First-principles data

Ta$_{5}$NbRu$_{6}$ (C2/m, no. 12), neutral Ru vacancy defect (VRu) (next to 2 Nb, 5 Ru and 6 Ta), 24-atom supercell, referenced to the pure elements | SevenNet-l3i5 (machine-learned potential) | defect formation enthalpy ΔH$_{f}$: 1.96 eV
Mg$_{5}$Al$_{9}$ (R-3m, no. 166), neutral Al on the Mg site (AlMg) (16-fold site), 56-atom simulation cell, Mg-rich chemical potentials | PET-OMat-S (machine-learned potential) | defect formation enthalpy ΔH$_{f}$: 0.43 eV